| compound | space group | system | theory | work function φ [eV] | experimental value |
|---|---|---|---|---|---|
| Au | Fm-3m | (111) surface, 11.8 Å film | PW91 | 5.23 | work function 5.31 eV (fcc, (111) face) |